Compound & Case & Theory & Remark & Heat of solution relative to bulk Co [eV] & Solution energy with a gas-phase Co atom as reference [eV] \\
\hline
Co atom inserted into amorphous Al$_{3}$O$_{3}$N & charge state q = +1, electron chemical potential at midgap, average over the cells' most stable sites & r2SCAN+rVV10 on r2SCAN geometries & not checked against measurements; a learned potential made the glass & 1.53 & -3.36 \\